Computed values

With r²SCAN, we obtain for Mn2FeAl in Imm2 a density of 6.18 g/cm³, an energy above competing phases of 25 meV/atom, a cohesive energy of 3.84 eV/atom and a states at Fermi level of 0.42 per eV per atom.
Calculations on Br1 Cl3 Mo1 in #2 with r²SCAN+U+rVV10 yield a density of 3.63 g/cm³ and an energy above competing phases of 125 meV/atom.